| compound | symmetry | system | functional | remark | result |
|---|---|---|---|---|---|
| Y<sub>4</sub>Ru<sub>3</sub>Rh | P4/mmm | Co incorporated on the Ru sublattice (site 2 of 3), sublattice concentration 1/12 | PBEsol | - | density of states within about 0.4 eV of the Fermi level 0.724 states/eV per atom |
| Ba2Mg3Al | R-3m | Pb substituting for Al, 1 in 4 | WC | - | density of states within about 0.4 eV of the Fermi level 0.803 states/eV per atom |
| Ru3IrNiAl5 | P4mm | - | AM05 | - | density of states within about 0.4 eV of the Fermi level 0.509 states/eV per atom |
| Sr2Zn3Al | P-6m2 | - | r²SCAN | - | density of states within about 0.4 eV of the Fermi level 0.613 states/eV per atom |
| Nb<sub>3</sub>CN<sub>2</sub> | P2<sub>1</sub> | As incorporated on the N sublattice (site 1 of 2), sublattice concentration 1/8 | PBEsol | - | density of states within about 0.4 eV of the Fermi level 0.378 states/eV per atom |
| ZrTaS2Te2 | P3m1 | Nb substituting for Ta, 1 in 4 | LDA | - | density of states within about 0.4 eV of the Fermi level 0.499 states/eV per atom |
| Co<sub>2</sub>Pt<sub>5</sub>Ni<sub>5</sub> | C2/m | neutral vacant Co site, 36-atom supercell | HSE06 | doubtful: the cells may be in different spin or electronic states, so their differences needn't come from the stated change | density of states within about 0.4 eV of the Fermi level 0.332 states/eV per atom; spin polarisation near the Fermi level -33.83 %; net spin moment of the cell 31.21 μB; largest spin moment on one atom 2.420 μB |
| Pt<sub>5</sub>SnSb | P4/mmm | - | HISS | - | density of states within about 0.4 eV of the Fermi level 0.282 states/eV per atom |
| Ta<sub>4</sub>Nb<sub>3</sub>V | P4/mmm | Mo incorporated on the Nb sublattice (14-fold site), sublattice concentration 1/12 | HSE06 | - | density of states within about 0.4 eV of the Fermi level 1.128 states/eV per atom |
| NbTi3O8 | Pmm2 | - | LDA | - | density of states within about 0.4 eV of the Fermi level 0.491 states/eV per atom |
| Sc<sub>5</sub>Co<sub>2</sub>Au | Fmmm | - | r²SCAN | - | density of states within about 0.4 eV of the Fermi level 0.978 states/eV per atom |
| ScCuB | Cmcm | neutral vacant B site, 30-atom supercell | PBEsol | - | density of states within about 0.4 eV of the Fermi level 0.416 states/eV per atom |
| BaMg6Ag4 | P-6m2 | Al substituting for Mg (11-fold site), 1 in 18 | r²SCAN | - | density of states within about 0.4 eV of the Fermi level 0.499 states/eV per atom |
| BaW<sub>4</sub>O<sub>12</sub> | Im-3m | Sn incorporated on the W sublattice, sublattice concentration 1/8 | OFR2 | - | density of states within about 0.4 eV of the Fermi level 0.090 states/eV per atom |
| ZrTiAu<sub>2</sub>In<sub>4</sub> | Cmmm | - | PBEsol | - | density of states within about 0.4 eV of the Fermi level 0.479 states/eV per atom; energy of mixing from TiAuIn2 and ZrAuIn2 in the P4/mmm structure 5.188 meV/atom |
| BaGa<sub>2</sub>Ge<sub>2</sub> | Cmcm | neutral vacant Ba site, 30-atom supercell | HSE06 | - | density of states within about 0.4 eV of the Fermi level 0.187 states/eV per atom |
| LaYPd<sub>4</sub>Al<sub>2</sub> | P-6m2 | Zn incorporated on the Al sublattice, sublattice concentration 1/8 | OFR2 | - | density of states within about 0.4 eV of the Fermi level 0.544 states/eV per atom |
| ZrTi2N3 | P-3m1 | O substituting for N (site 4 of 4), 1 in 24 | PBEsol | - | density of states within about 0.4 eV of the Fermi level 0.374 states/eV per atom |
| Ir3InB | Pm-3m | - | r2SCAN+rVV10 | - | density of states within about 0.4 eV of the Fermi level 0.381 states/eV per atom |
| Hf<sub>4</sub>SnAsN<sub>2</sub> | P-6m2 | neutral vacant Hf site (site 2 of 2), 32-atom supercell | r²SCAN | doubtful | density of states within about 0.4 eV of the Fermi level 0.316 states/eV per atom |
| Y6Se2S3 | P-1 | neutral Y vacancy (next to 3 S and 3 Se), 33-atom cell | PBEsol | doubtful: it relaxed to a cell whose proportions differ from the given one's by over 8% | density of states within about 0.4 eV of the Fermi level 0.588 states/eV per atom |
| Y<sub>3</sub>Zr<sub>2</sub>N<sub>4</sub> | P-3m1 | W incorporated on the Zr sublattice, sublattice concentration 1/8 | r2SCAN+rVV10 | - | density of states within about 0.4 eV of the Fermi level 0.369 states/eV per atom |
| SrAgVTe<sub>3</sub> | P2<sub>1</sub>/m | - | PBEsol | - | density of states within about 0.4 eV of the Fermi level 0.510 states/eV per atom; spin polarisation near the Fermi level 86.54 %; largest spin moment on one atom 2.131 μB |
| HfV<sub>3</sub>Al<sub>2</sub>C<sub>2</sub> | P3m1 | Mo incorporated on the vanadium sublattice (site 3 of 3), sublattice concentration 1/12 | r2SCAN+SOC | - | density of states within about 0.4 eV of the Fermi level 0.486 states/eV per atom |
| W7MoN8 | P2 | - | SOGGA | - | density of states within about 0.4 eV of the Fermi level 0.509 states/eV per atom |
| W<sub>4</sub>C<sub>3</sub> | I4/mmm | - | r²SCAN | - | density of states within about 0.4 eV of the Fermi level 0.382 states/eV per atom |
| La<sub>3</sub>Rh<sub>2</sub>In<sub>3</sub> | P31m | neutral antisite In on the Rh sublattice, 24-atom supercell | HSE06 | - | density of states within about 0.4 eV of the Fermi level 0.564 states/eV per atom |
| Y<sub>5</sub>Ru<sub>2</sub>Ga | Fmmm | Al incorporated on the Ga sublattice, sublattice concentration 1/4 | r2SCAN+rVV10 | - | density of states within about 0.4 eV of the Fermi level 0.717 states/eV per atom |
| AuCu<sub>4</sub>Mg<sub>4</sub> | I4/mmm | - | PBEsol | - | density of states within about 0.4 eV of the Fermi level 0.306 states/eV per atom |
| CuPd<sub>6</sub>AuSn<sub>4</sub> | P-3m1 | Mg incorporated on the Au sublattice, sublattice concentration 1/4 | r²SCAN | - | density of states within about 0.4 eV of the Fermi level 0.311 states/eV per atom |
| ScNbB3 | Cmcm | neutral B interstitial, 50-atom cell | r2SCAN+SOC | - | density of states within about 0.4 eV of the Fermi level 0.266 states/eV per atom |
| TaNb<sub>2</sub>AlB<sub>8</sub> | P6/mmm | S incorporated on the B sublattice (site 2 of 2), sublattice concentration 1/32 | vdW-DF-cx | - | density of states within about 0.4 eV of the Fermi level 0.291 states/eV per atom |